Q: What does PBEsol on r²SCAN geometries give for the recoil ejection of Ti from the surface of initially bare TiN(100), with N replaced by O at 11.2 per nm² (PKA: Ti with 5 Ti–O bonds to the surface, depth from topmost atom: 0.88 Å, direction: outward normal, cell: 0.71 nm², temperature: 0 K) (remark: not checked against measurements; the free atom's calculated spin isn't the real one's)?
A: The energy cost of removing a neutral titanium atom with all atomic positions fixed is 7.37 eV.

Q: What does rev-vdW-DF2 give for breakdown of RhCl(CO)2* into RhCl(CO)* and CO* on an Rh(211) surface carrying a preadsorbed O layer of 7.5 atoms per nm² (surface cell area 1.07 nm²) (remark: the barrier may be too high, as the path starts above the reactants' lowest state; the layer rearranges into a higher form than its reference, and a lower one may exist)?
A: The length of the breaking Rh-C bond in the transition state is 2.53 Å, the absolute value of the transition-state imaginary frequency, frozen slab is 149 cm^-1, the q_Bader(ads) at the TS is -0.35 e and the ΔE_ZPE‡ for the forward reaction is -0.03 eV.

Task: estimate the LAK on r²SCAN geometries result for an O atom (bonded to 3 Ga; 2.73 Å from the defect) at an O vacancy (charge 0; the missing O was bonded to 3 Ga; nearest metals Ga at 1.4 Å, Ga at 1.7 Å, Ga at 2.0 Å, Ga at 3.3 Å and Ga at 3.7 Å) in amorphous In-Ga-Zn oxide (In:Ga:Zn = 1:4:1) (remark: such values missed their lab check; a learned potential made the glass; includes a lasting rearrangement of the glass).
Answer: C_Q(¹⁷O) 6.74 MHz

Q: What does DFT-HSE06 give for the Y(Zr)–N(O) complex in m-ZrO2 (charge -1, spin 1/2, on the O site with 4 Zr at a mean 2.21 Å, about C1 symmetry, nucleus: Zr with 6 O at 2.07 to 2.25 Å and 1 N at 2.25 Å, 2.25 Å from the atom with the most spin) (remark: this charge is never the stable one)?
A: The integrated spin magnetization in the atom's Voronoi volume is -0.008 electrons, the PAW-sphere s spin population of the atom is -0.003 electrons, the net p-electron spin within the atom's projector augmented-wave sphere is -0.001 electrons and the d-orbital spin population in the atom's PAW sphere is -0.007 electrons.

Task: estimate the r²SCAN+rVV10 result for the band of the antisymmetric S-H stretch of hydrogen-bonded SH2 bonded to Zn (one mode per cell) at the reacting site after the step S-H* + MoO2Cl2 → S-MoO2Cl* + HCl on zinc-blende ZnS(110), with one H2S for each top Zn, a third of them split into SH and H (1.2 nm² cell) (remark: not checked against measurements; the product may have lower forms).
Answer: IIR per cell (E ⊥ surface) 16 km/mol

Q: What does r²SCAN on r²SCAN+rVV10 geometries give for a C atom (in C5H12AlO; bonded to H, O and 2 C) of reacted AlMe2(OiPr) (split into C5H12AlO (on Ta) and H (on Ta)) on bare Ta(110) (coverage 0.81 per nm²) (remark: other products may be lower)?
A: The Bader effective charge of carbon in the ground state is 0.44 e, the final-state partial charge on C from Bader analysis, including the charge of the core hole is -0.64 e and the increase in the adsorbate's Bader electron population with the core hole (an overestimate of the charge transfer) is 0.61.

Q: What does DFT-HSE06 give for amorphous gallium zinc oxide (Ga:Zn = 1:2 in atomic ratio) with interstitial oxygen (site hosting a peroxide anion at net defect charge 0, cation–O distances 1.86 Å (Ga) and 2.09 Å (Zn) for one atom, 1.91 and 2.12 Å (both Zn) for the other) (remark: a learned potential made the glass; not checked against measurements, and a related check on crystals missed; a single hole may be bound too weakly; one site in one model; includes a lasting rearrangement of the glass; a lower form of another sort isn't counted)?
A: The E_CBM - E(0/-) is 1.05 eV, the E_CBM - E(-/2-) is 1.70 eV, the E(0/-) - E_VBM is 1.71 eV and the E(-/2-) - E_VBM is 1.06 eV.

Task: estimate the DFT-r2SCAN result for an O atom (bonded to 2 In, 1 Ga and 1 Zn at 1.98 to 2.25 Å) in amorphous In-Ga-Zn oxide (In:Ga:Zn = 3:2:1) (defect-free, quenched sample 5) (remark: such values missed their lab check; a learned potential made the glass; the sign means little, as η is near 1).
Answer: C_Q(¹⁷O) -1.95 MHz and asymmetry parameter η of the electric field gradient tensor 0.97

Q: What does rev-vdW-DF2 give for cyclo[CH(CH3)CH2CH2CH2CH2] on Al-terminated D0₂₃-type ZrAl3(110) (remark: this method missed its lab check)?
A: The adsorption energy E_ads (negative = bound) is -0.49 eV and the ΔEf [CH4(g)/H2(g) reference] is 3.51 eV.

Task: estimate the optB86b-vdW on r²SCAN geometries result for vacancy-mediated migration of iron in MoN (#62) (substituting for Mo, with an Mo vacancy partner, cell setting b < c < a) (remark: the same calculation in r2SCAN missed its lab check; the perfect host can distort, which makes this less sure).
Answer: activation energy for diffusion with a frozen-in vacancy concentration 2.34 eV

Task: estimate the r²SCAN ΔSCF result for an O atom (neighbours Ga at 1.77 Å (which has 4 O), Ga at 1.79 Å (4 O); 2.09 Å from the defect) at an O vacancy (charge +2; the missing O was bonded to 3 Ga; nearest metals Ga at 1.6 Å, Ga at 2.2 Å, Ga at 2.6 Å, Ga at 3.3 Å and Ga at 3.4 Å) in amorphous oxide of Ga and Zn in the atomic ratio 5:1 (remark: not checked against measurements; a learned potential made the glass; includes a lasting rearrangement of the glass; without the cell's charged background, about 0.2 eV higher per unit of positive charge).
Answer: O 1s XPS binding energy shift vs. the mean over O atoms in the defect-free film -0.17 eV

Q: What does r²SCAN on r²SCAN+rVV10 geometries give for a (0001) slab in vacuum with 6 cation layers cleaved from bulk wurtzite ZnO (space group P6_3mc) (2×2 lateral cell of 36 Å², positive face decorated with NH2⁻ and negative face with H⁺, 1 per face per cell) (remark: not checked against measurements; unsure, as the film's gap is nearly or fully closed in r2SCAN+rVV10; includes the effect of the field from its faces' net charge)?
A: The surface excess energy per unit area relative to the parent crystal and gaseous NH3 at 0 K, averaged over both sides is 1.103 J m-2 and the formation energy from bulk wurtzite (P63mc) and free NH3 molecules at 0 K is 207.5 meV per cation.

Q: What does DFT-PBEsol give for a single Ir adatom on monolayer MoS2 under 1.5% of biaxial tension (remark: the same calculation in r2SCAN+rVV10 missed its lab check on metal adatoms)?
A: The adsorption energy relative to the free atom (negative = bound) is -4.171 eV.

Task: estimate the rev-vdW-DF2 result for an ordered monolayer of the sulfonic acid C10H5F17O3S (R-SO3H → RSO3* + ½ H2, R = 1H,1H,2H,2H-perfluorodecyl) on uncoated RuAl(110) substrate (molecules packed at 2.28 per nm², 2 to a cell) (remark: r2SCAN+rVV10's magnetism here may be an artefact).
Answer: n(gauche) for the tail bonds 0 per cell, mean number of adsorbate–substrate bonds 3 per molecule, average adsorbate–substrate bond length d(O–Al) 2.00 Å and average adsorbate–substrate bond length d(O–Ru) 2.30 Å

Task: estimate the rev-vdW-DF2 result for the band of the Si-O stretch of OH bonded to Ru and Si (mixed with the C-C stretch of CH2 bonded to two C; 2 modes per cell) at the reacting site after the step Ru(chd)(CO)3 → Ru(chd)(CO)2* + CO (chd = 1,3-cyclohexadiene) on (101) surface of α-cristobalite SiO2 with 4.9 Q³ silanols/nm² (cell area 1.6 nm²) (remark: not checked against measurements; the product may have lower forms).
Answer: IIR per cell (E ⊥ surface) 150 km/mol

Q: What does PBEsol ΔSCF on r²SCAN geometries give for an O atom (bonded to 2 W at 2.14 to 2.15 Å and 2 Hf at 2.26 to 2.40 Å; 3.1 Å from the defect's centre; 1.5 Å into the amorphous HfO2 from the electrode's outer plane) at N on O's site (1.3 Å outside the electrode's outer plane) in a stack of W(110)/a-HfO2/W(110) (+6.2 O/nm²) (remark: atoms' shifts narrowly missed their lab check; one small model of the interface; the stack has a lower, rebuilt form)?
A: The EB(O 1s, with defect) − EB(O 1s, same atom without defect) is 0.16 eV, the O 1s initial-state shift referenced to the same atom without the defect is 0.26 eV and the core-hole screening contribution to the O 1s shift with respect to the same atom in the absence of the defect is -0.10 eV.